Computed values

rVV10 predicts that the neutral Mo vacancy (site 1 of 4) in ordered MoS1.5Te0.5 in Pmm2 (24-site supercell) has a computed gap between filled and empty levels of 0.000 eV.

rigid-ion Morse (force field) gives Ba3Sc2O6 in I4/mmm a volume of 16.9 Å³ per atom.

r2SCAN0 gives neutral Kr at an interstitial site in SrMnTeO6 in P312 (27-site supercell) a computed widest gap near the Fermi level of 4.114 eV, a computed gap between filled and empty levels of 4.114 eV, a net spin moment of the cell of 9 μB and a largest spin moment on one atom of 2.855 μB.

DFT (r2SCAN) gives a neutral Nb vacancy (site 2 of 4) in TiNb15 in Pm-3m (32-atom cell, Nb-rich) a formation energy of 2.66 eV.